DFT results

trigonal Ho2 O2 S1 in P3̄m1, (0001) slab by DFT-r2SCAN → surface energy 1.14 J/m²
tetragonal Ag2 Be1 Sn1 Te4 in I4̄, temperature: 300 by r²SCAN+rVV10 → lattice thermal conductivity along c at 300 K by the Boltzmann equation in r2SCAN 1.53 W/(m K)